| compound | symmetry | system | theory | remark | formation energy with the Fermi level at midgap [eV] |
|---|---|---|---|---|---|
| HgP2 | Pna21 | interstitial H, in the growth that favours it most | r2SCAN with HSE06 band edges | - | 1.36 |
| Zn3BeTe4 | P-43m, No. 215 | substitutional Li impurity at the Be site, at the chemical potential limit most favorable to the defect | r2SCAN+rVV10 with HSE06 band edges | - | -0.47 |
| GaAl2N3 | Cm, No. 8 | Ga-on-Al antisite defect, 2a site at x = 0.39, y = 0, z = 0.28, growth conditions giving the lowest defect formation energy | r2SCAN with HSE06 band edges | - | 0.05 |
| BaLa2ZnO5 | I4/mcm, No. 140 | substitutional Eu impurity at the La site, at the chemical potential limit most favorable to the defect | r2SCAN with HSE06 band edges | - | 0.12 |
| Mg2Al2S5 | P-3m1, No. 164 | substitutional Ni impurity at the Mg site, at the chemical potential limit most favorable to the defect | r2SCAN+rVV10 with HSE06 band edges | - | 0.32 |
| SmOF | R-3m, No. 166 | substitutional S impurity at the F site, at the chemical potential limit most favorable to the defect | r2SCAN with HSE06 band edges | further charges may be stable | 2.55 |
| InP | - | substitutional Si impurity at the In site, at the chemical potential limit most favorable to the defect | r2SCAN+rVV10 with HSE06 band edges | further charges may be stable | 0.15 |
| AgIn2PSe2 | I-4m2 | Ag vacancy, in the growth that favours it most | r2SCAN+rVV10 with HSE06 band edges | - | 0.58 |
| Cs2O2 | Immm, No. 71 | Cs vacancy, at the chemical potential limit most favorable to the defect | r2SCAN+rVV10 with HSE06 band edges | further charges may be stable | 0.42 |
| Sr3AlSb3 | Cmce | interstitial Sr, in the growth that favours it most | r2SCAN+rVV10 with HSE06 band edges | further charges may be stable | 2.75 |
| ScPSe3S | P-1, No. 2 | substitutional Br impurity at the Se site, most favourable growth environment for this defect, position 2i, (x, y, z) = (0.41, 0.26, 0.37) | r2SCAN+rVV10 with HSE06 band edges | - | 1.19 |
| AgZnAlF6 | P-31c, No. 163 | substitutional Pm impurity at the Ag site, at the chemical potential limit most favorable to the defect | r2SCAN with HSE06 band edges | further charges may be stable | 3.79 |